Task: estimate the r2SCAN result for the (11-20) surface of Hf3ZrBi2P2 (P3m1) (7.6 Å film).
Answer: E_surf 1.49 J m⁻²

Q: What does PET-MAD-S 1.6 (machine-learned potential) give for the (1 0 0) surface of FrNaH2 (P4/nmm) (13.5 Å film)?
A: The E_surf is 0.18 J m⁻².

Task: estimate the HSE06 result for the (1 0 0) surface of Cd2Zn3S4Se (Imm2) (7.9 Å film).
Answer: E_surf 0.39 J m⁻²

Q: What does HSE06 give for the (10-10) surface of Zr2V3Ru (P6_3/mmc) (4.5 Å film) (remark: doubtful: it includes the strain energy of another functional's geometry)?
A: The E_surf is 2.32 J m⁻².

Q: What does SevenNet-0+D3(BJ) (machine-learned potential) give for the (0 1 0) surface of ordered Sr0.5Ca0.5O2 (C2/m) (9.5 Å film)?
A: The E_surf is 0.73 J m⁻².

Q: What does HSE06 give for the (1 0 0) surface of CuZn3Ga (Cmcm) (8.6 Å film) (remark: doubtful: it includes the strain energy of another functional's geometry)?
A: The E_surf is 0.76 J m⁻².

Q: What does r2SCAN give for the (11-20) surface of Ti2Nb2C3N (R-3m) (4.6 Å film)?
A: The E_surf is 3.43 J m⁻².

Q: What does rev-vdW-DF2 give for the (1 1 0) surface of Rh2CuAl (Fm-3m) (10.4 Å film) (remark: doubtful: it includes the strain energy of another functional's geometry)?
A: The E_surf is 2.14 J m⁻².

Task: estimate the LDA result for the (1 1 0) surface of W2Mo (I4/mmm) (11.1 Å film) (remark: doubtful: it includes the strain energy of another functional's geometry).
Answer: E_surf 3.56 J m⁻²

Q: What does r2SCAN give for the (11-20) surface of CoNi2Zn (R-3m) (6.3 Å film)?
A: The E_surf is 2.02 J m⁻².

Q: What does r2SCAN give for the (0001) surface of D024 ZrPd3 (P6_3/mmc) (11.5 Å film)?
A: The E_surf is 1.79 J m⁻².

Task: estimate the r2SCAN+rVV10 result for the (100) surface of Ni2SnSb (Pbcm) (7.9 Å film) (remark: doubtful: it includes the strain energy of another functional's geometry).
Answer: E_surf 1.57 J m⁻²

Task: estimate the r2SCAN result for the (010) surface of La3NiSi3 (Imm2) (4.3 Å film).
Answer: E_surf 1.26 J m⁻²

Task: estimate the SevenNet-0 (machine-learned potential) result for the (100) surface of BaH2TeO2F4 (Pmn21) (8.2 Å film).
Answer: E_surf 0.21 J m⁻²

Q: What does LDA give for the (1 1 0) surface of MoCoSi (F-43m) (7.8 Å film) (remark: doubtful: it includes the strain energy of another functional's geometry)?
A: The E_surf is 2.37 J m⁻².

Task: estimate the HSE06 result for the (1 1 0) surface of Co4Ga3Ge (P4/mmm) (6.0 Å film) (remark: doubtful: it includes the strain energy of another functional's geometry).
Answer: E_surf 0.87 J m⁻²